Calculated properties

| formula | symmetry | case | functional | remark | ballistic conductance [G₀] | ballistic conductance per cross-sectional area [×10¹⁵ S/m²] | ratio to the bulk's ballistic conductance per area | ratio to the bulk's conductivity (at the same constant relaxation time) |
|---|---|---|---|---|---|---|---|---|
| AlIr | No. 221 | free-standing [110] nanowire (d = 1.53 nm), longitudinal transport at 300 K, one 58-atom Al₂₉Ir₂₉ unit per period | PBEsol + non-self-consistent spin-orbit coupling on rescaled r2SCAN geometries | not checked against measurements; functionals differ widely on its moments; its moments gain little, and may vanish with more k-points; the k-mesh may miscount a channel | 9.25 | 0.391 | 1.28 | 0.488 |